Compound, Symmetry, Method, Magnetic moment per atom [μB/atom]
CuZrTaS5, Cmc21, r2SCAN+rVV10, 0.0
PbReO4I, Pmn21, r2SCAN+rVV10, 0.0